Calculations on LuCuO2 (space group P6_3/mmc) with GW (G₀W₀@r²SCAN) yield a theoretical direct gap E_g^dir of 4.31 eV, a quasi-particle pole strength at the valence band top of 0.69, a CBM quasiparticle weight Z of 0.76, a theoretical E_gap with SO coupling of 4.02 eV and a theoretical minimum vertical band gap in the presence of SOC of 4.27 eV.
Calculations on AgBiO2 (space group P2_1/m) with GW (G₀W₀@r²SCAN) yield a theoretical direct gap E_g^dir of 3.06 eV, a theoretical E_gap with SO coupling of 2.34 eV and a theoretical minimum vertical band gap in the presence of SOC of 2.98 eV.